When the band of the Si-N stretch of NH2 bonded to Si (mixed with the motion of the slab's own bonds; one mode per cell) at the reacting site before the step N-H* + B2H6 → N-B2H5* + H2 on β-Si3N4(0001) with 6.0 NH2 and 6.0 NH per nm² (1.5 nm² cell) is calculated with DFT (PBEsol) (remark: not checked against measurements), the integrated IR absorption intensity per cell, polarised along the surface normal is 13 km/mol.

When the reaction O-H* + InMe2(dmp) → O-InMe(dmp)* + CH4 (first ligand exchange; dmp = 3-dimethylaminopropyl) on OH-functionalized amorphous InGaZnO4 (6.9 groups/nm²) (calculated in a cell of 1.16 square nanometers) is calculated with r2SCAN+rVV10 (remark: one patch of a glass that a learned potential made), the d(In–O) of the new bond in the product is 2.16 Å.

When a complex of an interstitial H atom and a Zr atom occupying an Al lattice site (H_i–Zr_Al) in AlN (charge -1, spin 1/2, about Cs symmetry, nucleus: H with 2 Al at 1.77 to 1.78 Å and 1 Zr at 1.85 Å, part of the defect, 1.85 Å from the atom with the most spin) is calculated with HSE06 hybrid DFT, the ¹H isotropic hyperfine coupling constant is -19.1 MHz, the ¹H anisotropic hyperfine constant b (A∥ = a + 2b) is -5.72 MHz, the spin density integrated over the atom's Voronoi cell is 0.069 electrons, the l = 0 projected spin population in the atom's PAW sphere is -0.005 electrons and the spin-up minus spin-down p occupation in the atom's PAW sphere is 0.001 electrons.

When the reaction O(surface) + 2 HF(g) → 2 F(surface) + H2O(g) on initially clean anatase TiO2(001) after substitution of 3.1 O atoms per nm², each by 2 F (simulation cell with a 1.28 nm² cross-section parallel to the surface) is calculated with HSE06//r2SCAN+rVV10 (remark: not checked against measurements; the starting surface has a lower form), the cumulative average reaction energy up to this coverage, starting from zero is -2.38 eV and the mean energy of reaction for raising the coverage from 1.6 per nm² to this value is -1.70 eV.

When a short-circuited Mo(110)/wurtzite Al0.67Sc0.33N(0001)/Mo(110) capacitor (8 cation planes thick, ordered alloy with zigzag chains of the rarer cation, bcc Mo strained to fit the film, abrupt single-domain model, with Nb in place of the metal of the electrode's first plane at its top interface, at the top electrode) is calculated with LDA on r2SCAN+rVV10 geometries (remark: the same calculation in r2SCAN+rVV10 missed its lab check; includes any change in the interface's bonding), the change in the interfacial barrier EC − EF on ferroelectric switching (P away from minus toward the electrode) is -0.57 eV.

When CpH adsorbed on Al/Cu-terminated θ-CuAl2(101) is calculated with detailed balance with unit sticking on optB88-vdW//rev-vdW-DF2 (remark: the same calculation in rev-vdW-DF2 missed its lab check on binding energies), the log10(kd/s⁻¹) for desorption at 200 °C is 11.2, the log10(kd/s⁻¹) for desorption at 300 °C is 12.3 and the log10(kd/s⁻¹) for desorption at 400 °C is 13.1.

We ran rev-vdW-DF2 on ML MoS2 atop polar ML α-In2Se3 (√7×√7 on 2×2, 19° rotation, polar layer bearing the strain, dipole-toward-MoS2 state minus dipole-away-from-MoS2 state) (remark: not checked against measurements; sensitive to the choice of valence shells) and found that its total-energy change per area, ΔE_tot/A is 1.26 meV Å⁻².

We ran HSE06 hybrid DFT on a W atom occupying a Sr lattice site (W_Sr) in Aurivillius-phase SrBi2Ta2O9 (Cmc21) (remark: a further charge may be stable) and found that its highest thermodynamically stable charge state is 4 e and its lowest stable defect charge state is 0.00 e.